MS-B86bl predicts that a neutral C interstitial (C_i) in hexagonal Nb4AuZnC2 (P-6m2) (32-atom cell, from the pure elements) (remark: doubtful: it includes the strain energy of another functional's geometry) has a formation energy of 1.22 eV. r2SCAN predicts that the neutral Rh vacancy (V_Rh) in hexagonal LaRhGa (P63/mmc) (24-atom cell) has a mean outward shift of the defect site's first shell of neighbours of 0.058 Å and a largest shift of a host atom of 0.058 Å. WC gives Ge substituting for O (next to 2 Mg and 2 Mo) in Mg2Mo3O8 (P63mc) (1 in 16) (remark: doubtful: the cell's symmetry or starting geometry may have kept it from a lower structure) a density of states within about 0.4 eV of the Fermi level of 0.246 states/eV per atom. SCAN+rVV10 predicts that the (100) surface of BaMgAl2Si (Imm2) (9.0 Å film) (remark: doubtful: it includes the strain energy of another functional's geometry) has a surface energy of 0.83 J/m2. HSE06 predicts that a (100)-oriented surface of orthorhombic Hf2Zr3Rh3 (Immm) (8.5 Å film) has a density of states within about 0.2 eV of the Fermi level of 0.481 states/eV per atom. r2SCAN gives orthorhombic Zr4Zn6Al3Sn3 (Fmmm) a density of states within about 0.4 eV of the Fermi level of 0.274 states/eV per atom. MACE-MPA-0 (machine-learned potential) gives Tl5In3Zr2Te8 (P1) a bulk modulus of 12 GPa. PBEsol+DMFT gives Ni substituting for Co in Nb2Fe3Co (R-3m) (1 in 4) a largest lasting moment of a d shell in the paramagnet of 0.923 μB and a largest instantaneous moment of a d shell of 2.038 μB.